[r2SCAN] diamond cubic silicon (Fd-3m, #227), point defect Sc_Si, charge state +1, Sc relaxed off-center (remark: rough, as its electronic state depends on the k-points; rough, as an atom is too loosely held to be harmonic; sensitive to a small gap between the defect's levels): k_stretch(Sc–Si) for the Si closest to Sc among those adjacent to it or to its initial site = 6.3 eV/Å², Sc–Si bond-stretching force constant k (2nd closest Si among the neighbours of Sc and of its original site) = 5.1 eV/Å², stretching constant k(Sc–Si) for the 3rd–4th nearest Si among atoms neighboring Sc or its starting site = 5.2 eV/Å²